r2SCAN shifted to the HSE06 gap predicts that SrY2Si2S8 (space group Cc, no. 9) has an index of refraction for b-polarized light (589 nm) of 2.35, a n(589 nm) at 19° from the a axis of 2.36 and a refractive index at 589 nm at 12° to the c axis of 2.40.
r2SCAN+rVV10 shifted to the HSE06 gap gives Tl4PuCl7 (space group C2/m) a refractive index at 589 nm at 18° to the c axis of 1.87, an index of refraction for b-polarized light (589 nm) of 1.90 and a n(589 nm) at 31° from the a axis of 1.92.
r2SCAN shifted to the HSE06 gap + SOC gives Ca2UO5 (space group P21/c) a n(589 nm) at 9° from the a axis of 1.91, an index of refraction for b-polarized light (589 nm) of 2.00 and a refractive index at 589 nm approximately along c* of 2.01.
r2SCAN+rVV10 shifted to the HSE06 gap gives K2PbUTe4 (space group P2/m, no. 10) an index of refraction at 589 nm for light polarized perpendicular to the ab-plane of 2.68, a n (E ∥ a, λ = 589 nm) of 3.21 and an index of refraction for b-polarized light (589 nm) of 3.41.
r2SCAN+rVV10 shifted to the HSE06 gap predicts that BaCa2MnSe4 (space group Cmcm, no. 63) has a n (E ∥ a, λ = 589 nm) of 2.44, an index of refraction for b-polarized light (589 nm) of 2.42 and a refractive index along the c axis at 589 nm of 2.41.
r2SCAN+rVV10 shifted to the HSE06 gap gives KNaCuBr3 (space group P21/m) a refractive index at 589 nm at 5° to the c axis of 1.76, a RI at 589 nm (almost normal to the bc plane) of 1.77 and an index of refraction for b-polarized light (589 nm) of 1.79.
r2SCAN+rVV10 shifted to the HSE06 gap predicts that C30H38S12 (space group P-1) has a refractive index at 589 nm at 35° to the c axis of 1.71, a real part of the refractive index at 589 nm with the electric field 34° off the b axis of 2.10 and a n(589 nm) at 47° from the a axis of 2.26.
r2SCAN shifted to the HSE06 gap + SOC gives La5AgTe8 (space group I-4) a n(E ⊥ c) at 589 nm of 4.25 and a refractive index along the c axis at 589 nm of 4.04.
r2SCAN+U shifted to the HSE06 gap predicts that FrEuMo2O8 (space group P-3m1, no. 164) has a n(E ⊥ c) at 589 nm of 1.70 and a refractive index along the c axis at 589 nm of 1.71.
r2SCAN+U shifted to the HSE06 gap gives ScGeMoO6 (space group P4_2nm, no. 102) a n(E ⊥ c) at 589 nm of 2.46 and a refractive index along the c axis at 589 nm of 2.54.
r2SCAN+rVV10 shifted to the HSE06 gap gives (CH3NH3)2AgRuCl6 (space group P-1, no. 2) a real part of the refractive index at 589 nm with the electric field 43° off the b axis of 1.87, a refractive index at 589 nm at 20° to the c axis of 1.97 and a n(589 nm) at 16° from the a axis of 1.99.
r2SCAN+U shifted to the HSE06 gap predicts that K2MnF5 (space group C2/c) has a refractive index along the c axis at 589 nm of 1.41, an index of refraction for b-polarized light (589 nm) of 1.47 and a n(589 nm) for E ⊥ bc of 1.48. Measurements on K2MnF5 (phase not stated) find a refractive index of 1.436 (at 589 nm, middle principal value) and a refractive index of 1.443 (at 486 nm, middle principal value).
r2SCAN+rVV10 shifted to the HSE06 gap gives C30H28N4 (space group P-1, no. 2) a refractive index at 589 nm at 45° to the c axis of 1.61, a n(589 nm) at 10° from the a axis of 1.85 and a refractive index at 589 nm at 46° to the c axis of 2.18.
r2SCAN+U shifted to the HSE06 gap gives KGeWO5 (space group C2/c, no. 15) a refractive index along the c axis at 589 nm of 1.57, a n(589 nm) for E ⊥ bc of 2.11 and an index of refraction for b-polarized light (589 nm) of 2.23.
r2SCAN shifted to the HSE06 gap predicts that Sr5Cu2O8 (space group I4/mmm) has a n(E ⊥ c) at 589 nm of 2.41 and a refractive index along the c axis at 589 nm of 1.89.
r2SCAN shifted to the HSE06 gap gives Ba3CaSn2O6 (space group P-3m1, no. 164) a n(E ⊥ c) at 589 nm of 2.32 and a refractive index along the c axis at 589 nm of 2.14.